DFT results

- model structure 3 for the SiO2-on-Si(001) system, Si atom (bonded to 1 H at 1.47 Å, 2 O at 1.62 to 1.76 Å and 1 Si at 2.31 Å; bonded to the added H; 0.2 Å into the Si from the interface) at interstitial H (charge +1; 0.5 Å into the amorphous SiO2 from the interface) in a stack: hybrid DFT (HSE06) (remark: one small model of the interface; includes a wider rearrangement of the stack) ground-state intrinsic atomic orbital charge q_IAO of Si 1.08 e